## orthorhombic K$_{4}$Pd$_{2}$H$_{6}$BrCl (Imm2)
HSE03 results
remark: doubtful: it includes the strain energy of another functional's geometry
excess enthalpy over a mechanical mixture of Amm2 K$_{2}$PdH$_{3}$Cl and Amm2 K$_{2}$PdH$_{3}$Br: 0.957 meV/atom